{"formula": "Li3KCs2Se3O12", "sg": "Imm2", "xc": "RS-DDH", "computed band gap [eV]": 8.6}
{"formula": "Ir5WTi6", "sg": "Cmmm", "case": "neutral Ir vacancy defect (Vac_Ir) (site 2 of 3), calculated in a cell of 36 atoms", "xc": "DFT (LDA)", "density of states within about 0.4 eV of the Fermi level [states/eV per atom]": 0.773}